DFT results

stack of two Mo6AgTe6 monolayers / r2SCAN+rVV10 (remark: this method failed a lab check: work of separation) / separation work 0.344 J/m^2
HfZr5C5 (hafnium zirconium carbide) in C2/m, No. 12 / r2SCAN / B0 203 GPa